When Ti6Sn2B (Fm-3m) (face: (1 0 0)) is calculated with r²SCAN, the Wulff-averaged surface energy is 1.57 J m⁻², the equilibrium morphology flatness is 1, the Wulff shape elongation is 1, the equilibrium morphology sphericity is 0.91, the formation energy ΔEf for a 5 nm crystallite is -0.214 eV/atom and the contribution of {100} to the surface area of the equilibrium crystal shape (ECS) is 20 %.
When Sc2Se3 (Fddd) is calculated with r²SCAN, the Wulff-averaged surface energy is 0.48 J m⁻², the surface area fraction of the dominant form on the equilibrium crystal shape is 50 %, the equilibrium morphology flatness is 1.15, the Wulff shape elongation is 1.07, the equilibrium morphology sphericity is 0.83 and the formation energy ΔEf for a 5 nm crystallite is -1.866 eV/atom.
When the cesium magnesium telluride Cs2Mg24Te25 (I-4m2) is calculated with r2SCAN+rVV10, the Wulff-averaged surface energy is 0.29 J m⁻², the surface area fraction of the dominant form on the equilibrium crystal shape is 56 %, the equilibrium morphology flatness is 2.62, the Wulff shape elongation is 1, the equilibrium morphology sphericity is 0.73 and the formation energy ΔEf for a 5 nm crystallite is -0.935 eV/atom.
When NbSe3Br (C2/m) is calculated with r2SCAN+rVV10, the Wulff-averaged surface energy is 0.19 J m⁻², the surface area fraction of the dominant form on the equilibrium crystal shape is 33 %, the equilibrium morphology flatness is 1.42, the Wulff shape elongation is 1.7, the equilibrium morphology sphericity is 0.85 and the formation energy ΔEf for a 5 nm crystallite is -0.695 eV/atom.
When barium germanate (BaGeO3) (P21) is calculated with r²SCAN, the Wulff-averaged surface energy is 0.61 J m⁻², the surface area fraction of the dominant form on the equilibrium crystal shape is 46 % and the equilibrium morphology flatness is 1.72.
We ran GGA-PBEsol on La3AsTe3 (P213) and found that its Wulff-averaged surface energy is 0.71 J m⁻², its surface area fraction of the dominant form on the equilibrium crystal shape is 40 %, its equilibrium morphology flatness is 1, its Wulff shape elongation is 1, its equilibrium morphology sphericity is 0.98 and its formation energy ΔEf for a 5 nm crystallite is -1.430 eV/atom.
When the tantalum sulfide Ta9S5 (Aem2) is calculated with r²SCAN, the Wulff-averaged surface energy is 0.43 J m⁻², the surface area fraction of the dominant form on the equilibrium crystal shape is 76 %, the equilibrium morphology flatness is 5.07, the Wulff shape elongation is 1.76, the equilibrium morphology sphericity is 0.52 and the formation energy ΔEf for a 5 nm crystallite is -0.656 eV/atom.
When the bismuth hafnium oxide Bi12HfO20 (I23) is calculated with r2SCAN+rVV10, the Wulff-averaged surface energy is 0.73 J m⁻², the equilibrium morphology flatness is 1, the Wulff shape elongation is 1, the equilibrium morphology sphericity is 0.98 and the formation energy ΔEf for a 5 nm crystallite is -1.459 eV/atom.
We ran r²SCAN on the potassium lanthanum tungsten oxide KLaWO5 (P212121) and found that its Wulff-averaged surface energy is 0.48 J m⁻², its surface area fraction of the dominant form on the equilibrium crystal shape is 43 %, its equilibrium morphology flatness is 1, its Wulff shape elongation is 1.22, its equilibrium morphology sphericity is 0.90 and its formation energy ΔEf for a 5 nm crystallite is -2.731 eV/atom.
We ran r²SCAN on CsTi2OTe2 (P4/mmm) and found that its Wulff-averaged surface energy is 0.44 J m⁻², its surface area fraction of the dominant form on the equilibrium crystal shape is 40 %, its equilibrium morphology flatness is 2.03, its Wulff shape elongation is 1, its equilibrium morphology sphericity is 0.86 and its formation energy ΔEf for a 5 nm crystallite is -1.596 eV/atom.
When intermetallic Sc2PdSn (Fm-3m) is calculated with GGA-PBEsol, the Wulff-averaged surface energy is 1.02 J m⁻², the equilibrium morphology flatness is 1, the Wulff shape elongation is 1, the equilibrium morphology sphericity is 0.91 and the formation energy ΔEf for a 5 nm crystallite is -0.599 eV/atom.
We ran r²SCAN on the magnesium gold oxide Mg4Au2O3 (P-3m1) and found that its Wulff-averaged surface energy is 0.81 J m⁻², its surface area fraction of the dominant form on the equilibrium crystal shape is 69 %, its equilibrium morphology flatness is 1.02, its Wulff shape elongation is 1, its equilibrium morphology sphericity is 0.86 and its formation energy ΔEf for a 5 nm crystallite is -1.938 eV/atom.
When Pa3C2As (P63/mmc) is calculated with r²SCAN, the Wulff-averaged surface energy is 1.64 J m⁻², the surface area fraction of the dominant form on the equilibrium crystal shape is 44 %, the equilibrium morphology flatness is 1, the Wulff shape elongation is 1.08, the equilibrium morphology sphericity is 0.96 and the formation energy ΔEf for a 5 nm crystallite is -0.487 eV/atom.
We ran GGA-PBEsol on V4W5S (Cmcm) and found that its Wulff-averaged surface energy is 2.52 J m⁻², its surface area fraction of the dominant form on the equilibrium crystal shape is 43 %, its equilibrium morphology flatness is 1.73, its Wulff shape elongation is 1.03, its equilibrium morphology sphericity is 0.86 and its formation energy ΔEf for a 5 nm crystallite is 0.028 eV/atom.
When the lithium indium nitride LiInN (P-3m1) is calculated with r²SCAN, the Wulff-averaged surface energy is 0.73 J m⁻², the surface area fraction of the dominant form on the equilibrium crystal shape is 64 %, the equilibrium morphology flatness is 1.38, the Wulff shape elongation is 1, the equilibrium morphology sphericity is 0.83 and the formation energy ΔEf for a 5 nm crystallite is -0.267 eV/atom.
When Cu2CdGeSe2S2 (C2) is calculated with r2SCAN+rVV10, the Wulff-averaged surface energy is 0.62 J m⁻².
We ran r²SCAN on the ruthenium gallium germanide Ru2GaGe (Fm-3m) and found that its Wulff-averaged surface energy is 1.69 J m⁻², its equilibrium morphology flatness is 1, its Wulff shape elongation is 1, its equilibrium morphology sphericity is 0.92 and its formation energy ΔEf for a 5 nm crystallite is -0.117 eV/atom.
We ran r²SCAN on the titanium sulfide Ti31S32 (Cm) and found that its Wulff-averaged surface energy is 1.03 J m⁻², its surface area fraction of the dominant form on the equilibrium crystal shape is 55 %, its equilibrium morphology flatness is 2.08, its Wulff shape elongation is 1.19, its equilibrium morphology sphericity is 0.78 and its formation energy ΔEf for a 5 nm crystallite is -1.486 eV/atom.
We ran r2SCAN+rVV10 on the sodium aluminum germanide NaAl7Ge (P4/nmm) and found that its Wulff-averaged surface energy is 0.67 J m⁻², its surface area fraction of the dominant form on the equilibrium crystal shape is 54 %, its equilibrium morphology flatness is 2.42, its Wulff shape elongation is 1, its equilibrium morphology sphericity is 0.81 and its formation energy ΔEf for a 5 nm crystallite is 0.061 eV/atom.
We ran r²SCAN on β-zirconium monosilicide and found that its Wulff-averaged surface energy is 1.73 J m⁻², its surface area fraction of the dominant form on the equilibrium crystal shape is 72 %, its equilibrium morphology flatness is 1.01, its Wulff shape elongation is 1.22, its equilibrium morphology sphericity is 0.89 and its formation energy ΔEf for a 5 nm crystallite is -0.724 eV/atom.
We ran GGA-PBEsol on KTlLa4O4Te3 (Cmmm) and found that its Wulff-averaged surface energy is 0.22 J m⁻², its surface area fraction of the dominant form on the equilibrium crystal shape is 72 %, its equilibrium morphology flatness is 6.93, its Wulff shape elongation is 1.05 and its formation energy ΔEf for a 5 nm crystallite is -2.384 eV/atom.
When HfSiS (P4/nmm) is calculated with r²SCAN, the Wulff-averaged surface energy is 0.76 J m⁻², the surface area fraction of the dominant form on the equilibrium crystal shape is 63 %, the equilibrium morphology flatness is 3.67, the Wulff shape elongation is 1, the equilibrium morphology sphericity is 0.71 and the formation energy ΔEf for a 5 nm crystallite is -1.129 eV/atom.
We ran rev-vdW-DF2 on BaSrPt (R-3m) (remark: with most of the surface rearranged) and found that its Wulff-averaged surface energy is 0.40 J m⁻², its surface area fraction of the dominant form on the equilibrium crystal shape is 35 % and its Wulff shape elongation is 1.
As measured, TiO2 (rutile, P42/mnm) has a mean surface energy of 2.2 J/m² (surface enthalpy). When titanium dioxide (TiO2) (C2/m) is calculated with r²SCAN, the Wulff-averaged surface energy is 0.63 J m⁻², the surface area fraction of the dominant form on the equilibrium crystal shape is 49 %, the equilibrium morphology flatness is 1.8, the Wulff shape elongation is 1.22, the equilibrium morphology sphericity is 0.80 and the formation energy ΔEf for a 5 nm crystallite is -3.227 eV/atom.
We ran r²SCAN on CeZr2CN2 (C2/m) and found that its Wulff-averaged surface energy is 1.22 J m⁻², its surface area fraction of the dominant form on the equilibrium crystal shape is 59 %, its equilibrium morphology flatness is 1.4, its Wulff shape elongation is 1.02, its equilibrium morphology sphericity is 0.80 and its formation energy ΔEf for a 5 nm crystallite is -1.387 eV/atom.
When the cesium gallium telluride CsGaTe2 (I4/mcm) is calculated with r2SCAN+rVV10, the Wulff-averaged surface energy is 0.28 J m⁻², the surface area fraction of the dominant form on the equilibrium crystal shape is 43 %, the equilibrium morphology flatness is 1, the Wulff shape elongation is 1.22, the equilibrium morphology sphericity is 0.95 and the formation energy ΔEf for a 5 nm crystallite is -0.782 eV/atom.
When Cs2In2SiP4 (Ibam) is calculated with r2SCAN+rVV10, the Wulff-averaged surface energy is 0.54 J m⁻², the surface area fraction of the dominant form on the equilibrium crystal shape is 34 %, the equilibrium morphology flatness is 1.54, the Wulff shape elongation is 1.01, the equilibrium morphology sphericity is 0.92 and the formation energy ΔEf for a 5 nm crystallite is -0.391 eV/atom.
When the cesium dysprosium rhodium germanide CsDyRh4Ge4 (P4/mmm) is calculated with r²SCAN, the Wulff-averaged surface energy is 0.66 J m⁻², the surface area fraction of the dominant form on the equilibrium crystal shape is 60 %, the equilibrium morphology flatness is 3.1, the Wulff shape elongation is 1, the equilibrium morphology sphericity is 0.75 and the formation energy ΔEf for a 5 nm crystallite is -0.574 eV/atom.
We ran r²SCAN on CsSc3O5 (Pmmm) and found that its Wulff-averaged surface energy is 0.41 J m⁻², its surface area fraction of the dominant form on the equilibrium crystal shape is 68 %, its equilibrium morphology flatness is 4.13, its Wulff shape elongation is 1.55, its equilibrium morphology sphericity is 0.61 and its formation energy ΔEf for a 5 nm crystallite is -3.327 eV/atom.
We ran r²SCAN on Hf2ZnGe3Se (P4/nmm) and found that its Wulff-averaged surface energy is 0.72 J m⁻², its surface area fraction of the dominant form on the equilibrium crystal shape is 53 %, its equilibrium morphology flatness is 2.84, its Wulff shape elongation is 1, its equilibrium morphology sphericity is 0.78 and its formation energy ΔEf for a 5 nm crystallite is -0.524 eV/atom.
We ran r2SCAN+U on tungsten trioxide (WO3) (P6/m) and found that its Wulff-averaged surface energy is 0.54 J m⁻², its surface area fraction of the dominant form on the equilibrium crystal shape is 76 %, its equilibrium morphology flatness is 1, its Wulff shape elongation is 2.1, its equilibrium morphology sphericity is 0.85 and its formation energy ΔEf for a 5 nm crystallite is -2.121 eV/atom.
When the potassium silver indium sulfide KAgIn2S4 (I-42m) (face: (0 0 1)) is calculated with r2SCAN+rVV10 (remark: with most of the surface rearranged), the Wulff-averaged surface energy is 0.31 J m⁻², the surface area fraction of the dominant form on the equilibrium crystal shape is 58 %, the equilibrium morphology flatness is 1.27, the Wulff shape elongation is 1, the equilibrium morphology sphericity is 0.83 and the formation energy ΔEf for a 5 nm crystallite is -0.679 eV/atom.